Calculated properties

Within GGA-PBEsol, intermetallic MgPdGa (Pnma, #62) is found to have a bulk modulus of 88 GPa.

Tl8S2TeSe (P-1) was studied in GGA-PBEsol, where its bulk modulus equals 21 GPa.